cubic BiCrO3 [Pm-3m] was studied in SevenNet-0 (machine-learned potential) (remark: not the ground state), where its polycrystalline shear modulus in the Voigt-Reuss-Hill approximation equals 50.57 GPa, its isotropic Young's modulus in the Voigt–Reuss–Hill (VRH) scheme equals 139.3 GPa, its C11 equals 243.8 GPa, its C12 equals 162.9 GPa, its C44 equals 58.69 GPa and its Voigt-Reuss-Hill Poisson ratio ν_VRH equals 0.378.